Calculated properties

crystal	system	functional	remark	adsorption energy (negative if bound) [eV]	adsorption energy (against half a free H2 molecule) [eV]
atomic H adsorbed on α-cristobalite SiO2(101) with 2.4 OSiMe3 and 2.4 OH per nm²	0.61 adsorbates per nm²	RPBE-D3//r²SCAN+rVV10	not checked against measurements; one of several forms of this termination; at best metastable, as a reacted form is lower in r2SCAN+rVV10	-0.05	2.23